Calculated properties

compound  symmetry  method  spectral extent of optical hyperbolicity [eV]  average interband ε₂ between 800 and 2500 nm
orthorhombic AuZnIn2  No. 38  DFT-r2SCAN  0.00  51
orthorhombic La2NiAu  No. 26  DFT-r2SCAN  0.00  40
La2Pd2Ag3  C2/m  DFT-r2SCAN  0.00  30
orthorhombic TaNbV2Ni2  No. 38  DFT-r2SCAN  0.00  65
monoclinic Sr4Pt2Ga3  No. 12  DFT-r2SCAN  0.00  36
AuSc4N3  P63/mmc  DFT-r2SCAN  0.00  21
orthorhombic SrYPd2Al4  No. 38  DFT-r2SCAN  0.00  31
Sr2PdZn2  Amm2  DFT-r2SCAN  0.00  30
tetragonal ScAu3  No. 139  DFT-r2SCAN  0.00  32
tetragonal LaAu2Ga2  No. 139  DFT-r2SCAN  0.00  28
monoclinic Ag2Pd3Se6  No. 12  DFT-r2SCAN  0.00  37
orthorhombic La3Sb2Te  No. 71  r2SCAN+rVV10  0.00  0.44
monoclinic LaYW2C3  No. 8  DFT-r2SCAN  0.00  33
hexagonal nickel polonide (NiPo)  No. 194  DFT-r2SCAN  0.00  32
tetragonal La2IrAu3Ga4  No. 115  DFT-r2SCAN  0.00  43
hexagonal Hf4AuGaN2  No. 187  DFT-r2SCAN  0.00  35
VW6Mo  Cmmm  DFT-r2SCAN  0.00  29
La8Au2Al  Imm2  DFT-r2SCAN  0.00  49
orthorhombic MnCr2MoO8  No. 65  r2SCAN+U  0.00  2.7
Ca2Pd4Ge3Si  P-4m2  DFT-r2SCAN  0.00  39
tetragonal ScPdGa5  No. 123  DFT-r2SCAN  0.00  29
triclinic Ti5Nb2Mo4  No. 2  DFT-r2SCAN  0.00  60
monoclinic Ba2Y3Se6  No. 12  r2SCAN+rVV10  0.01  0.17
rhombohedral Mg2Pt3Ge  No. 166  DFT-r2SCAN  0.00  40